DFT results

When Al4P3Bi (I-42m) is calculated with SOGGA11, the lowest optical phonon at the zone centre (negative if imaginary) is 70.26 cm⁻¹.

We ran B3PW91 on 6H-Ba$_{3}$SrTa$_{2}$O$_{9}$ (3 GPa) and found that its calculated smallest direct gap is 6.104 eV.

When Be2Cd3SSe4 (I-4m2) (+1.5% biaxial strain in the (001) plane) is calculated with mBJ, the hole mass (harmonic mean over directions) is 0.516 m_e.

When NbZr5N5 (C2/m) is calculated with LDA (remark: doubtful: it includes the strain energy of another functional's geometry), the formation energy is -2.1 eV/atom.

We ran PBEsol on Cu$_{5}$Ir intermetallic (Cmmm) and found that its volume is 12 Å³/atom.

When Ru4Fe2NiAl7 (C2/m) is calculated with PET-OMat-S (machine-learned potential), the bulk modulus is 179 GPa.

We ran r2SCAN+D3(BJ) on C3H3BrN2O3 (P21/m) (at 2 GPa) and found that its volume is 10 Å³/atom.

When CoAl$_{6}$ intermetallic (R-3m) (ferromagnetic) is calculated with r2SCAN (remark: doubtful: it includes the strain energy of another functional's geometry), the formation energy is -0.1 eV/atom.